crystal & case & method & remark & average total (electronic + ionic) dielectric constant & static dielectric constant ε$_{0}$ in the a direction & static permittivity in the b direction & c-axis static dielectric constant \\
\hline
perovskite SrTiO3 with 4 La for Sr and 4 Ga for Ti in 8 formula units & one quasi-random cell, stress-free, space group P1, pseudocubic axes a ≤ b ≤ c, single domain at 0 K and fixed strain & r2SCAN+rVV10 with PBEsol's Born charges and ε∞ & this method missed its lab check; the cell is polar, so this may be a frozen ferroelectric's response; omits the quantum motion that keeps real SrTiO3 non-polar & 57.8 & 60.3 & 53.6 & 59.6 \\